## TiGaO3 in R3c
LDA results
net spin moment: 0.2 μB/atom

## Y2TaAsO8 in Cm
PBE results
mean atomic volume: 12 Å³/atom

## NbSeS in P-6m2
LDA results
computed band gap: 0.0 eV

## In₂AlN₃ in Cmc2₁, orthorhombic, (100) plane strained biaxially by -2.4%
PBE results
average electron effective mass: 0.13 mₑ

## CoPdCuIn in F-43m, cubic
LDA results
remark: doubtful
net spin moment: 0.2 μB/atom

## NbP (niobium phosphide) in I4₁md, tetragonal, 2 GPa
PBEsol results
lowest optical phonon frequency at Γ (imaginary shown as negative): 187.6 cm⁻¹

## YSc₂Ga₂N₅ in Imm2, orthorhombic, -1.6% [001] uniaxial strain
PET-OMAD-S+D3(BJ) (machine-learned potential) results
mean atomic volume: 11 Å³/atom

## CaPdOS in Pmmm, orthorhombic
MACE-MPA-0 (machine-learned potential) results
mean atomic volume: 18 Å³/atom

## 6H-SiC in P63mc, +1.6% biaxial strain in the (0001) plane
PBE results
computed smallest direct gap: 3.121 eV
measured: unstrained SiC (cubic, F-43m): smallest direct gap 6.0 eV (300 K)

## ZrGeO₄ (zirconium germanate) in P-42₁m, tetragonal
HSEsol results
computed smallest direct gap: 4.253 eV

## K2TaNbO6 in Fm-3m, at 5 GPa
r²SCAN results
computed smallest direct gap: 2.209 eV

## SnTe₂ (tin ditelluride) in Fd-3m, cubic
MACE-MPA-0 (machine-learned potential) results
mean atomic volume: 34 Å³/atom